Simulation summary

crystal, space group, system, method, remark, result
perovskite superlattice with SrZrO3 and BaZrO3 layered parallel to the (001) plane, -, "1 and 1 cation planes in turn, stress-free, space group P21/m, pseudocubic axes a ≤ b, single domain at 0 K and fixed strain", DFT-LDA, not checked against measurements, finite-field dielectric constant along the stacking direction between ±1 MV/cm 39.6; polarization change ΔP⊥ under 1 MV/cm applied normal to the layers 3.42 μC/cm²; energy storage density at 1 MV/cm perpendicular to the layers 1.71 J/cm³
zinc-blende CdTe, F-43m, "Ge on Cd's site, charge 0, atom: Cd with 4 Te at 2.84 Å, 4.7 Å from the defect", PBEsol ΔSCF on r2SCAN geometries, "such values missed their lab check, which had only other elements", Cd 3d core-level binding energy shift from the defect-free crystal 0.01 eV
"N-doped InAs (F-43m, 6.25% of As sites substituted, 1.1×10²¹ cm⁻³)", -, "periodic array of neutral dopants, at the undoped r2SCAN+rVV10 lattice, no spin-orbit coupling", r2SCAN meta-GGA, the same calculation in HSE06 missed its lab check; the doped cell's gap is inverted; the doped cell is a semimetal, computed doping-induced band gap change between the host-like band edges -0.443 eV
SiO2 on Si(111), -, Si atom (bonded to 3 O at 1.61 to 1.63 Å and 1 Si at 2.48 Å; 1.2 Å from the defect's centre; 2.1 Å into the amorphous SiO2 from the interface) at an O vacancy (charge 0; 1.0 Å into the amorphous SiO2 from the interface) in a stack, PBEsol ΔSCF on HSE06 geometries, atoms' shifts narrowly missed their lab check; one small model of the interface; the frozen core made Si's shifts 12% too large in test molecules; includes this model's interface dipole, "Si 2p BE shift (zero at the mean line inside defect-free Si) 2.63 eV; initial-state component of the Si 2p binding-energy shift, referenced to the average peak position inside the pristine silicon 1.42 eV; Si 2p final-state shift, referenced to the mean peak position in the interior of the pristine Si 1.21 eV"
α-gallium(III) nitride, -, "Be on the Ga site, charge 0, spin 1/2, about C3v symmetry, nucleus: Ga with 4 N at 1.95 to 1.97 Å, 5.13 Å from the atom with the most spin, mean of 3 alike", HSE06 hybrid DFT, the isotropic part lacks core polarization, ⁶⁹Ga principal hyperfine coupling constant (smallest in magnitude) -0.02 MHz; intermediate-magnitude principal value of the ⁶⁹Ga hyperfine tensor -4.11 MHz; largest-magnitude principal value of the ⁶⁹Ga hyperfine tensor -4.21 MHz
Rh_3 on Ge(100)-(2×1) fully terminated by H at one H per dimer atom, -, "lowest form found, including any reaction with the surface", DFT (PBEsol), "the same calculation in r2SCAN+rVV10 missed its lab check; an atom lies within the surface; includes the cost of raising sunken adatoms to the surface; it reacts with the surface, and a lower structure may well be missing", energy gain per atom on clustering of isolated adatoms (positive if clustering is favorable) 0.84 eV
protonolysis reaction ReF6(g) + CH3OH(g) → Re(CH3O)F5(g) + HF(g), -, -, ωB97X-D3(BJ), -, newly formed Re–O bond distance in product 1 1.78 Å; MBO(Re–O) for the new bond in the first product 1.37; Hirshfeld stockholder charge on the first product's rhenium atom 0.86 e; H–F internuclear separation for the new bond in the second-listed product 0.93 Å; Mayer bond order (MBO) of the newly formed H–F bond in the second product 0.97
"Ga dangling bond with N_3 back-bonding and an added H, near the SiO2-on-GaN(1-100) interface", -, 0.6 Å into the GaN from interface 1, HSE06 hybrid DFT, one site in one model; a lower structure may be missing; the passivant doesn't stay bonded at the defect; the defect moves or rebonds away from this site; its depth differs with its charge; not checked against measurements, "dissociation energy for release of a free H atom, defect charge q = +1 in both initial and final states 1.74 eV"
reaction Ru(MeCp)2* → Ru(cyclo[C(CH2)CHCHCHCH])(MeCp)* + H* on Ru(0001) precovered with 7.5 O per nm², -, 1.59 nm² cell, r2SCAN+rVV10//rev-vdW-DF2, "the same calculation in rev-vdW-DF2 missed its lab check on clean surfaces' barriers; the barrier may be too high, as the path starts above the reactants' lowest state", "forward activation barrier from the adsorbed reactant 0.83 eV; transition-state energy relative to that on the clean surface, both referenced to the gas phase 0.40 eV"
single-atom H adsorbate on the mixed Al+Ru termination of RuAl(110), -, -, optB88-vdW//rev-vdW-DF2, the same calculation in rev-vdW-DF2 missed its lab check, ΔEf (vs. H2(g)) -0.60 eV
"HCl/4H-SiC(11-20) at 11.2 HCl nm⁻², from the clean surface", -, 1.07 nm² cell, rev-vdW-DF2//r2SCAN+rVV10, "a rebuilt layer, which a real surface needn't reach; r2SCAN+rVV10 missed its lab check on level shifts", "vacuum-level shift ΔE_vac from the unmodified surface, with the slab-interior potential as reference 0.75 eV"
Al4Sb3As, P-43m, "H on Sb's site, an ordered alloy", r2SCAN+rVV10, -, "number of unpaired electrons in the +2 charge state 0.0; number of unpaired electrons in the 0 charge state 0.0; number of unpaired electrons in the -1 charge state 1; number of unpaired electrons in the -2 charge state 0.0; local magnetic moment on the H atom in charge state -1, within its PAW sphere -0.01 Bohr magnetons"
amorphous In-Ga-O with In:Ga = 1:1, -, "O atom (neighbours Ga at 1.88 Å (which has 4 O), Ga at 1.93 Å (4 O), Ga at 1.95 Å (4 O); 2.36 Å from the defect) at an O vacancy holding one H (charge +1; as H on metal; the missing O was bonded to 2 In and 2 Ga; nearest metals Ga at 2.1 Å, In at 2.2 Å, Ga at 2.4 Å, In at 2.9 Å and In at 3.4 Å)", LAK ΔSCF on r2SCAN geometries, "not checked against measurements; a learned potential made the glass; the structure isn't a minimum in HSE06; without the cell's charged background, about 0.2 eV higher per unit of positive charge", O 1s BE shift vs. mean O BE of the defect-free film 1.34 eV
the gas-phase ligand exchange BCl3 + Si(CH3)3(N(CH3)2) → BCl2N(CH3)2 + SiCl(CH3)3, -, -, transition-state theory with Eckart tunneling on r2SCAN-D4//ωB97X-D3(BJ), "not checked against measurements; overstated, as the saddle lies below the reactants", "log10 rate constant (cm3 molecule-1 s-1, 100 °C, high-P limit) -18.0; log10 rate constant (cm3 molecule-1 s-1, 200 °C, high-P limit) -17.7; log10 rate constant (cm3 molecule-1 s-1, 300 °C, high-P limit) -17.5; log10 rate constant (cm3 molecule-1 s-1, 400 °C, high-P limit) -17.3"
titanium silicocarbide, "P63/mmc, hexagonal", vanadium on the Si site, RPBE on r2SCAN geometries, not checked against measurements, "V impurity formation energy, referenced to bulk V and bulk Si 1.56 eV"
cubic gallium(III) phosphide, -, "Pd_i diffusion, path: the lowest for long-range travel, charge 0", r2SCAN meta-GGA, not checked against measurements, energy barrier to migration with the cell volume changed hydrostatically by -1.5% 0.419 eV; energy barrier to migration with the cell volume changed hydrostatically by +1.5% 0.371 eV; minimum hopping barrier among orientations at ε_biaxial = -2% in the (001) plane 0.418 eV; minimum hopping barrier among orientations at ε_biaxial = +2% in the (001) plane 0.343 eV; lowest migration barrier over all orientations with uniaxial stress along [110] giving -1% strain 0.388 eV; lowest migration barrier over all orientations with uniaxial stress along [110] giving +1% strain 0.375 eV